fivefold site on the (100) surface of ScF3, ligand transfer F* + BCl3 → Cl* + BFCl2, which hands Cl to a top Sc atom (originally bonded to 5 F; already with 1 Cl in place of as many F), 1.62 nm² cell / r2SCAN+rVV10 (remark: this method missed its lab check on barriers; a higher saddle may lie on the way; a lower path may exist; other bonds change too; the barrier may be largely the molecule's release from another site; the product has a lower form; the saddle covers only part of the step; the saddle may be that of another motion) / overall barrier (largest rise from any state to a later one, desorption included): 1.46 eV
initially bare Pd(111), after adsorbing 7.6 O per nm², removal of one surface atom as Pd(g), 0.79 nm² cell / rev-vdW-DF2//r2SCAN+rVV10 (remark: not checked against measurements; a rebuilt layer, which a real surface needn't reach; an upper bound; its electronic state is in doubt; r2SCAN+rVV10's magnetism here may be an artefact) / removal energy (at the easiest site found, with any ligands taken from the surface): 4.42 eV
ZB gallium arsenide, B_Ga–V_As center, net spin 1 μB at charge 0 and 0 μB at charge -1, in a metastable form at charge 0 / DFT (r2SCAN) (remark: the same atoms are lower as another defect; a lower electronic state was found; the pair isn't bound at some charges; such values missed their lab check) / relaxation energy (charge 0, from the geometry of charge -1): 0.32 eV / relaxation energy (charge -1, from the geometry of charge 0): 0.46 eV
iridium monosilicide (Pnma, orthorhombic), Ti_Ir defect / RPBE on r2SCAN geometries (remark: not checked against measurements) / solution energy (against bulk Ti and bulk Ir): -0.03 eV
layered hexagonal (held flat) Al0.67Sc0.33N with Mg on 4.17% of the cation sites and Hf on 4.17% of the cation sites, stress-free, one quasi-random Al28Sc16Hf2Mg2N48 cell / DFT (PBEsol) (remark: not checked against measurements) / energy relative to the wurtzite phase: 15.6 meV per formula unit
5-atom Ta cluster on bare β-Si3N4(0001) / r2SCAN+rVV10 (remark: the surface is metastable, as it has a lower form; this method missed its lab check; reactions weren't searched for, so a lower one may exist) / energy of a form that breaks surface bonds, relative to the lowest intact form: -0.56 eV
tantalum carbide (Fm-3m, cubic), suspended 0.42 nm diameter [110]-oriented nanowire, 4 atoms per repeat, as Ta2C2, 300 K, current along the wire / RPBE on rescaled r2SCAN geometries (remark: not checked against measurements; very sensitive to the Fermi level) / ballistic conductance (Fermi level shifted by -0.2 eV): 2.04 G₀ / ballistic conductance (Fermi level shifted by -0.1 eV): 1.21 G₀ / ballistic conductance (Fermi level shifted by +0.1 eV): 0.980 G₀ / ballistic conductance (Fermi level shifted by +0.2 eV): 0.995 G₀
dissociation of adsorbed cyclo[CH2CH2CH2CHCH] into cyclo[CH2CH2CHCHCH]* and H* on Rh(100) / harmonic transition-state theory on r2SCAN+rVV10//rev-vdW-DF2 (remark: the same calculation in rev-vdW-DF2 missed its lab check on barriers) / log10 of the forward rate constant in s⁻¹ (200 °C): 11.1 / log10 of the forward rate constant in s⁻¹ (300 °C): 11.5 / log10 of the forward rate constant in s⁻¹ (400 °C): 11.7 / log10 of the backward rate constant in s⁻¹ (300 °C, per site at unit coverages): 6.4 / log10 of the reaction probability per collision from the gas (300 °C): 0.0
AlN with dual cation substitution by Ca (16.7%) and Ti (16.7%) in the layered-hexagonal (h-BN-type) phase, layers held planar, clamped to the wurtzite phase's (0001) plane at -3% biaxial strain, one quasi-random Al32Ca8Ti8N48 cell / DFT (PBEsol) (remark: not checked against measurements) / lattice constant a: 3.157 Å / lattice constant c: 4.843 Å
monoclinic HfO2 (P21/c), C on O's site next to Ti on Hf's site, charge -2, on the O site with 4 Hf at 2.14 to 2.25 Å / DFT (r2SCAN) / Bader charge of O (one atom 2.8 Å from the defect's centre): -1.35 e / Bader charge of Hf (one atom 3.0 Å from the defect's centre): 2.55 e / Bader charge of O (mean over 2 atoms 3.2 Å from the defect's centre): -1.29 e / Bader charge of O (mean over 2 atoms 3.4 Å from the defect's centre): -1.29 e / Bader charge of O (one atom 3.5 Å from the defect's centre): -1.35 e / Bader charge of O (one atom 3.7 Å from the defect's centre): -1.36 e
F_O defect in a-In-Ga-Zn-O with a cation ratio of In:Ga:Zn = 1:1:2, at an O site originally bonded to Zn at 1.93 Å, Zn at 2.01 Å, In at 2.08 Å, Zn at 2.11 Å / DFT (r2SCAN) (remark: a learned potential made the glass; not checked against measurements; one site in one model; includes a lasting rearrangement of the glass) / Fermi level, counted upwards from the conduction band minimum, at which the ion takes two electrons and parts into a neutral O vacancy and a distant ion (charge +1): 0.31 eV
CH3OH* dissociation to CH2OH* and H* on the Ru(10-15) surface at a Cp precoverage of 1.8 nm⁻², 1.69 nm² cell / RPBE//rev-vdW-DF2 (remark: the barrier may be too high, as the path starts above the reactants' lowest state) / activation barrier from the adsorbed reactant: 0.75 eV / reverse activation barrier from the separately adsorbed products: 0.93 eV
bilayer of PtSSe (Se-Pt-S from the bottom) on H-MoTe2 in AbA CbA stacking, sites lettered from the bottom, anions in capitals, strained to a common lattice / HSE06 on r2SCAN+rVV10 geometries (remark: not checked against measurements) / calculated band gap: 1.41 eV
non-crystalline In–Ga–Zn oxide with [In]:[Ga]:[Zn] = 4:1:1, O atom (bonded to 2 In and 2 Zn; 2.21 Å from the defect) at interstitial H (charge -1; as a hydroxyl; nearest metals Zn at 2.3 Å, In at 2.6 Å, In at 2.6 Å, Zn at 2.9 Å and In at 3.0 Å) / DFT (r2SCAN) (remark: not checked against measurements; a learned potential made the glass; it may ionize in a larger cell; metals trap two of the electrons, and in HSE06 such forms are almost never as stable as charge +1; without the cell's charged background, about 0.2 eV higher per unit of positive charge; with the core hole its sign may differ) / initial-state O 1s binding-energy shift (relative to its element's mean in the defect-free film): -0.01 eV / initial-state O 1s binding-energy shift (relative to the same atom without the defect): 0.03 eV
Ga2O3 (amorphous), O atom (bonded to 3 Ga; 3.81 Å from the defect) at interstitial H (charge +1; as a hydroxyl; nearest metals Ga at 2.4 Å, Ga at 2.4 Å, Ga at 2.5 Å, Ga at 2.5 Å and Ga at 2.6 Å) / DFT (r2SCAN) (remark: not checked against measurements; a learned potential made the glass; without the cell's charged background, about 0.2 eV higher per unit of positive charge; with the core hole its sign may differ) / initial-state O 1s binding-energy shift (relative to its element's mean in the defect-free film): -0.11 eV / initial-state O 1s binding-energy shift (relative to the same atom without the defect): 0.09 eV
zinc-blende indium phosphide (F-43m, cubic), Mg_In–Sn_In center, charge 0 / DFT (r2SCAN) / Bader charge of P (one atom 1.4 Å from the defect's centre): -1.02 e / Bader charge of P (mean over 2 atoms 3.3 Å from the defect's centre, the lower in value of 2 sorts there): -1.05 e / Bader charge of P (mean over 2 atoms 3.3 Å from the defect's centre, the higher in value of 2 sorts there): -0.83 e / Bader charge of In (mean over 4 atoms 3.6 Å from the defect's centre): 0.82 e / Bader charge of P (one atom 4.4 Å from the defect's centre, the lower in value of 2 sorts there): -1.05 e / Bader charge of P (one atom 4.4 Å from the defect's centre, the higher in value of 2 sorts there): -0.82 e
dititanium nitride (P42/mnm, tetragonal), Fe_Ti defect / PBEsol on r2SCAN geometries (remark: not checked against measurements) / solution energy (against bulk Fe and bulk Ti): 2.16 eV
silicon substituted for carbon near the interface of SiO2 with the (1-100) face of 4H-SiC, 1.0 Å into the 4H-SiC from interface 2, at a site bonded to 4 Si / HISS (remark: one site in one model; the same calculation in HSE06 missed its lab check) / transition level above valence band of 4H-SiC (+1/0): 0.61 eV
a-GaZnO (Ga:Zn = 5:1), O atom (bonded to 2 Ga and 1 Zn; 3.21 Å from the defect) (the higher in coupling of 2 such) at an O vacancy holding one H (charge -1; as H on metal; the missing O was bonded to 3 Ga; nearest metals Ga at 1.6 Å, Ga at 1.7 Å, Ga at 2.1 Å, Ga at 3.2 Å and Ga at 3.6 Å) / HSE06 on r2SCAN geometries (remark: such values missed their lab check; a learned potential made the glass; metals trap two of the electrons; the sign means little, as η is near 1) / quadrupole coupling C_Q of ¹⁷O: 5.54 MHz
the product complex of the gas-phase ligand exchange Mo(N(CH3)2)4 + AlH3 → MoH(N(CH3)2)3 + AlH2(N(CH3)2), singlet / r2SCAN-D4//ωB97X-D3(BJ) (remark: not checked against measurements) / enthalpy at 298 K relative to the separated reactants: -140.7 kJ/mol
a-InGaO (In:Ga = 1:2), In atom (bonded to 5 O and 1 H; to 6 O without the defect; 2.00 Å from the defect) at an O vacancy with one H 2.7 Å away (charge -1; as H on metal; the missing O was bonded to 1 In and 2 Ga; the metals nearest to the vacant site are Ga at 0.8 Å, In at 2.3 Å, Ga at 2.8 Å, Ga at 3.2 Å and Ga at 3.5 Å) / DFT (r2SCAN) (remark: not checked against measurements; a learned potential made the glass; metals trap two of the electrons, and in HSE06 such forms are almost never as stable as charge +1; without the cell's charged background, about 0.2 eV higher per unit of positive charge; with the core hole its sign may differ) / initial-state In 1s binding-energy shift (relative to its element's mean in the defect-free film): -0.07 eV / initial-state In 1s binding-energy shift (relative to the same atom without the defect): -0.08 eV
fluorinated wurtzite-phase ZnO(10-10) carrying 11.9 F/nm², surface O atom (bonded to H and 3 Zn; donating an H bond to O; 1.8 Å below the adsorbate-free surface's top heavy atom) beside reacted acetylacetone (enol) (split into C5H7O2 (on Zn) and H (on O)), coverage 0.75 per nm² / r2SCAN on r2SCAN+rVV10 geometries (remark: the surface is metastable, as it has a lower form; other products may be lower) / Bader charge of O (ground state): -1.29 e / Bader charge of O (with the core hole, counting its charge): -0.85 e
Ti(CH3)Cl2 adsorbed on the N/Ti-terminated TiN(100) surface / r2SCAN+rVV10//rev-vdW-DF2 (remark: the same calculation in rev-vdW-DF2 missed its lab check) / formation energy (against Ti(s), CH4(g), HCl(g) and H2(g)): -4.22 eV
aqueous-phase germanium–silicon bond oxidation of GeH3-SiH3 (a model cluster for SiGe) with H2O2 as the oxidant and F⁻ present, 3 further explicit waters, etchant at 1 mol/L, its parts already together, multistep oxidation / ωB97M-V/C-PCM//B3LYP-D4 (remark: this method missed its lab check; no saddle was found, so a constrained structure stands in for it) / Gibbs energy of the second transition state relative to the separated reactants (Ge-Si breaks, 25 °C): 54.7 kJ/mol